First-principles data

[r2SCAN+rVV10] Pb24O23Se (Amm2), (010) surface: specific surface energy = 0.8 J/m2
[DFT (r2SCAN)] Zr4AlC2 (zirconium aluminum carbide) (Cmcm), (001) surface: specific surface energy = 1.9 J/m2
[DFT (r2SCAN)] (10-10)-oriented LiTaTeO6 surface (R3): specific surface energy = 1.5 J/m2
[r2SCAN+rVV10] Ca-Cu-Ag compound Ca3CuAg (P2_1/m), (10-1) surface: specific surface energy = 0.7 J/m2
[r2SCAN+rVV10] (100)-oriented UCl4F surface (I4/m): specific surface energy = 0.1 J/m2
[r2SCAN+rVV10] Zr3N2 (R-3c), (01-12) surface: specific surface energy = 2.3 J/m2
[r2SCAN+rVV10] (CS2)(S12) (R-3m), (02-21) surface: specific surface energy = 0.2 J/m2
[r2SCAN+rVV10] Ni-Zn-Ga compound NiZnGa (I4/mmm), (001) surface, no spin: specific surface energy = 1.2 J/m2
[DFT (r2SCAN)] La-Mg-Cu compound La2MgCu2 (P4/mbm), (201) surface: specific surface energy = 0.9 J/m2
[DFT (r2SCAN)] MoCoP2 (molybdenum cobalt phosphide) (P6_3/mmc), (10-12) surface, no spin: specific surface energy = 2.0 J/m2
[DFT (r2SCAN)] Rb2Pt(CN)4 (Imma), (100) surface: specific surface energy = 0.2 J/m2
[DFT (r2SCAN)] (0001)-oriented ordered EuIn1.5Al0.5 surface (P3m1): specific surface energy = 0.8 J/m2
[DFT (r2SCAN)] (103)-oriented Ag2AlBS4 surface (I-4): specific surface energy = 0.6 J/m2
[DFT (r2SCAN)] (100)-oriented Cu2ZnSiTe2Se2 surface (C2) (remark: may be polar): specific surface energy = 0.7 J/m2
[DFT (LDA)] Zr3O (R32), (10-10) surface: specific surface energy = 2.1 J/m2
[DFT (r2SCAN)] (001)-oriented Cu2ZnSiSe3S surface (Cm): specific surface energy = 0.4 J/m2
[DFT (r2SCAN)] (110)-oriented chalcopyrite CdSiP2 surface: specific surface energy = 0.8 J/m2
[DFT (r2SCAN)] Y-Rh-Pt compound YRh16Pt7 (Cm), (111) surface: specific surface energy = 2.2 J/m2
[r2SCAN+rVV10] Rb4BaI6 (rubidium barium iodide) (R-3c), (11-20) surface: specific surface energy = 0.1 J/m2
[DFT (r2SCAN)] SnSi23 (Pm-3n), (211) surface: specific surface energy = 1.0 J/m2
[DFT (r2SCAN)] Hf6N (P-31c), (2-1-12) surface: specific surface energy = 2.2 J/m2
[DFT (r2SCAN)] Pd5HgP (palladium mercury phosphide) (P4/mmm), (101) surface: specific surface energy = 1.4 J/m2
[r2SCAN+rVV10] (100)-oriented Cu2CdGeTe3Se surface (Cm) (remark: may be polar): specific surface energy = 0.5 J/m2
[DFT (r2SCAN)] Gd3YO6 (gadolinium yttrium oxide) (R-3), (11-23) surface: specific surface energy = 1.3 J/m2